DFT results

1. gaseous VO⁻, triplet, anion of: vanadium monoxide: r2SCAN-D4//ωB97X-D3(BJ) (remark: the singlet is spin-contaminated, so the true gap is probably about twice this) triplet-to-singlet electronic energy change 0.22 eV
2. Mn-decorated Σ5 (310)[001] symmetric tilt grain boundary in bcc Mo, substituting for Mo, 1.27 solute atoms per nm²: DFT (PBEsol) (remark: the functionals differ on the solute's moment) Mn solute magnetic moment 2.14 μ_B
3. gas-phase reaction CH3CH2I → C2H4 + HI: optB88-vdW//PBE0-D3(BJ) (remark: not checked against measurements) 298 K enthalpy of reaction 88.5 kJ mol⁻¹
4. bare ruthenium(0001), reaction HfCp(NMe2)3 → C11H22HfN3* + H* (by C-H scission; HfCp(NMe2)3 = (cyclopentadienyl)tris(dimethylamido)hafnium) at a full inhibitor layer of pivalic acid (bound by tBuCOOH → C5H9O2* + ½ H2; 3.8 per nm²), less one molecule per cell,, 1.57 nm² cell, gas at 10 Pa: transition-state theory on rev-vdW-DF2//r2SCAN+rVV10 (remark: not checked against measurements; an unconfirmed saddle; the inhibitors move aside, over an unknown barrier; with estimated vibrations) Arrhenius activation energy E<sub>a</sub> with the adsorbed state as initial state, T = 250 °C 1.01 eV, base-10 logarithm of the unimolecular rate constant from the adsorbed state in s⁻¹ at 250 °C -1.4, log10 of the reverse rate constant in s⁻¹ at 250 °C 3.9, log10 of the reactive sticking coefficient at 250 °C -15.6
5. polar o-Hf<sub>0.5</sub>Zr<sub>0.5</sub>O<sub>2</sub> with 6.25% of the cations replaced by Mg and 3.12% of the O sites left vacant as compensation, (111) film at 0% biaxial strain, one quasi-random Hf15Zr15Mg2O62 cell, single domain, axis 1 the long one and 3 along the polarization as counted from fluorite: DFT (PBEsol) (remark: not checked against measurements) piezoelectric tensor component e<sub>33</sub> -0.89 C/m2, piezoelectric tensor component e<sub>31</sub> -0.72 C/m2, piezoelectric tensor component e<sub>32</sub> -1.12 C/m2, piezoelectric tensor component e<sub>15</sub> -0.02 C/m2, piezoelectric tensor component e<sub>24</sub> 0.72 C/m2
6. gas-phase LaCl<sub>3</sub>(AsH<sub>3</sub>) fragmenting into LaCl<sub>2</sub>(AsH<sub>3</sub>) and atomic chlorine: ωB97M-V//ωB97X-D3(BJ) (remark: not checked against measurements) BDE(0 K) 5.58 eV
7. Ni–Cd pair (neutral atoms, isolated), lowest electronic state found, relative to the separate atoms: scalar-relativistic ωB97M-V (remark: not checked against measurements) E<sub>int</sub> at R = 0.3 Å 8462.9 eV, E<sub>int</sub> at R = 0.35 Å 5692.5 eV, E<sub>int</sub> at R = 0.4 Å 3957.4 eV, E<sub>int</sub> at R = 0.45 Å 2852.8 eV, E<sub>int</sub> at R = 0.5 Å 2068.0 eV, E<sub>int</sub> at R = 0.6 Å 1083.1 eV
8. electron-induced dipolar dissociation of gaseous GaH<sub>2</sub>F into F⁻ and GaH<sub>2</sub>⁺: CCSD(T)//ωB97X-D3(BJ) (remark: not checked against measurements) thermochemical reaction threshold ΔE(0 K) 9.40 eV